* AgPb, (110) film, about 13 Å thick: BLYP density of states within about 0.2 eV of the Fermi energy 0.424 states/eV per atom
* MgCdSi2As4 (I-4), Te substituting for As, 1 in 20: PET-MAD-S 1.6 (machine-learned potential) energy of substitution 0.42 eV
* KTl2Li3I3Br3 (Cm): DFT (PBE) (remark: doubtful) average electron effective mass 0.54 m_e
* BiSb3Se6 (Cm): HSE06 hybrid DFT calculated widest DOS gap near the Fermi level E_F 0.436 eV, calculated highest occupied to lowest unoccupied eigenvalue gap 0.436 eV
* AgCuSn (#139), (001) facet, 12.6 Å film: DFT (PBEsol) work function 4.43 eV
* Pt4Ni4Ge3Si5 (#6), Ni-site Co (Co_Ni) (next to 4 Pt and 6 Si), 1 in 8: DFT (PBE) (remark: doubtful: it includes the strain energy of another functional's geometry) energy of substitution -0.12 eV
* 4H-cadmium(II) iodide, sheet, 3 layers: PET-OMat-S+D3(BJ) (machine-learned potential) energy of cleavage 0.22 J m⁻²
* cubic lanthanum trihydride, (110) facet, 7.8 Å film: r2SCAN meta-GGA electron affinity (EA) 1.64 eV
* BaTaO3 (#221): DFT (PBEsol) compression modulus 196 GPa
* ThAgPO (#129), (100) facet, 7.9 Å film: MACE-MPA-0 (machine-learned potential) surface formation energy 1.28 J m⁻²
* HfPtSi (#62), (001) facet, 11.3 Å film: DFT (PBE) work function 4.12 eV
* Al2PAs (#8), neutral As-site vacancy (V_As), under -3.6% of biaxial strain in the (11-20) plane ({110} on the underlying cubic axes), 36-atom cell, from the pure elements: DFT (PBE) (remark: doubtful: it includes the strain energy of another functional's geometry) energy of formation 2.90 eV